First-principles data

Ca4Pd3Zn in Pmm2 / OFR2 / density of states within about 0.2 eV of the Fermi level 0.469 states/eV per atom
W2AgTe4 in P3m1 / LAK / density of states within about 0.2 eV of the Fermi level 0.196 states/eV per atom
CdSn2Te3 in I4/mmm, No. 139 / LDA / density of states within about 0.2 eV of the Fermi level 0.191 states/eV per atom
α-TiPt, -2% isotropic strain within the (100) plane / PBEsol / density of states within about 0.2 eV of the Fermi level 0.900 states/eV per atom / mean Fermi velocity 3.795 10⁵ m/s / energy relative to the unstrained cell 15.83 meV/atom / mean in-plane stress, positive in tension -8.586 GPa